First-principles data

Within DFT-PBEsol, ordered MnSi$_{0.5}$Ge$_{0.5}$ in P2$_{1}$ is found to have a B$_{0}$ of 207 GPa.